elementary step cyclo[C(CHCH2)CCHCHCH]_ads → cyclo[C(CHCH2)CCCHCH]_ads + H_ads at the Al-terminated NiAl(100) surface by rev-vdW-DF2 -> TS C···H distance (bond cleavage) 1.71 angstrom, absolute value of the transition-state imaginary frequency, frozen slab 1124 1/cm, total net Bader charge of the adsorbed species in the TS geometry -3.52 e, ZPE difference between transition state and initial state -0.19 eV
the reaction Ti(CH3)Cl3* → Ti(CH2)Cl3* + H* on Al-terminated Al3Ti(110) precovered with 17.9 Ti per nm², 1.4 nm² cell by rev-vdW-DF2 (remark: the surface itself rearranges; the program warned about an electronic state; the layer rearranges into a lower form than its reference) -> TS C···H distance (bond cleavage) 1.52 angstrom, absolute value of the transition-state imaginary frequency, frozen slab 1043 1/cm, ZPE difference between transition state and initial state -0.16 eV
reaction Ru(MeCp)2* → Ru(cyclo[C(CH2)CHCHCHCH])(MeCp)* + H* on Ru(0001) precovered with 7.5 CO per nm², in-plane cell area 1.59 nm² by rev-vdW-DF2 -> TS C···H distance (bond cleavage) 1.50 angstrom, absolute value of the transition-state imaginary frequency, frozen slab 968 1/cm, total net Bader charge of the adsorbed species in the TS geometry 0.27 e, ZPE difference between transition state and initial state -0.13 eV
reaction Ti(CH3)2Cp2* → Ti(cyclo[CCHCHCHCH])(CH3)2(Cp)* + H* on N/Ti-terminated TiN(100) by rev-vdW-DF2 -> TS C···H distance (bond cleavage) 1.43 angstrom, absolute value of the transition-state imaginary frequency, frozen slab 1184 1/cm, total net Bader charge of the adsorbed species in the TS geometry -0.34 e, ZPE difference between transition state and initial state -0.14 eV